Simulation summary

r²SCAN run on ScZrGa2Ge2 [No. 5], substitutional titanium on the scandium site (Ti_Sc), site fraction 1/6 finished: mean density of states in a window of roughly ±0.4 eV centred on EF = 0.400 states/eV per atom
LDA run on Pd4SeO3 [No. 121] finished: mean density of states in a window of roughly ±0.4 eV centred on EF = 0.338 states/eV per atom, enthalpy of mixing ΔH_mix from the P42/mmc end members PdO and PdSe = 147.6 meV/atom
LDA run on NbSnS3Se [No. 156], substitutional tantalum on the niobium site (Ta_Nb), site fraction 1/4 finished: mean density of states in a window of roughly ±0.4 eV centred on EF = 0.375 states/eV per atom
LDA run on Nb2WVO8 [No. 10] (remark: doubtful: the cell's symmetry or starting geometry may have kept it from a lower structure) finished: mean density of states in a window of roughly ±0.4 eV centred on EF = 0.508 states/eV per atom, spin polarisation near the Fermi level = 21.89 %, maximum site-projected spin moment = 0.976 μB
GGA-PBEsol run on NiSi [Pmmn], Al substituting for Si, 25% Al finished: mean density of states in a window of roughly ±0.4 eV centred on EF = 0.216 states/eV per atom
GGA-PBE run on Ga13Ge2 [No. 166], substitutional nitrogen on the gallium site (N_Ga) (next to 2 Ge), site fraction 1/26 finished: mean density of states in a window of roughly ±0.4 eV centred on EF = 0.361 states/eV per atom
optB86b-vdW run on Hf3TaC4 [R-3m] finished: mean density of states in a window of roughly ±0.4 eV centred on EF = 0.210 states/eV per atom
r²SCAN run on ordered Ta0.5Nb0.5Al3 [No. 12], substitutional mercury on the aluminum site (Hg_Al) (next to 8 Al, 3 Nb and 1 Ta), site fraction 1/18 finished: mean density of states in a window of roughly ±0.4 eV centred on EF = 0.204 states/eV per atom
GGA-PBEsol run on Cr3Si-type Mo3Os, neutral missing molybdenum atom (V_Mo), 32-atom simulation cell finished: mean density of states in a window of roughly ±0.4 eV centred on EF = 0.934 states/eV per atom
r²SCAN run on Ni2AgSn [No. 166], substitutional copper on the silver site (Cu_Ag), biaxial ε∥ = +1.6% on (111), 12.5% Cu finished: mean density of states in a window of roughly ±0.4 eV centred on EF = 0.547 states/eV per atom
r²SCAN run on W2CTa [No. 166], substitutional bismuth on the tantalum site (Bi_Ta), site fraction 1/7 finished: mean density of states in a window of roughly ±0.4 eV centred on EF = 0.490 states/eV per atom
r²SCAN run on ThMnSe3 [No. 63] (remark: not the ground state) finished: mean density of states in a window of roughly ±0.4 eV centred on EF = 0.026 states/eV per atom, spin polarisation near the Fermi level = -1.02 %, maximum site-projected spin moment = 4.356 μB
optB86b-vdW run on Zr4Nb2C3N3 [No. 164], substitutional phosphorus on the carbon site (P_C) (next to 6 Zr), 11.1% P substitution finished: mean density of states in a window of roughly ±0.4 eV centred on EF = 0.303 states/eV per atom
LDA run on ThAu [No. 63], neutral native gold interstitial (Au_i), 24-atom simulation cell finished: mean density of states in a window of roughly ±0.4 eV centred on EF = 0.948 states/eV per atom
GGA-PBEsol run on Hf5ZrN6 [P-6m2] finished: mean density of states in a window of roughly ±0.4 eV centred on EF = 0.243 states/eV per atom, G_Hill = 173.2 GPa, E_Hill = 431.3 GPa, C11 = 547.5 GPa, C12 = 155.4 GPa, C13 = 140.1 GPa
GGA-PBEsol run on Ag3Zn3Ga2 [Amm2], Li substituting for Zn (site 1 of 2), 1 in 12 finished: mean density of states in a window of roughly ±0.4 eV centred on EF = 0.256 states/eV per atom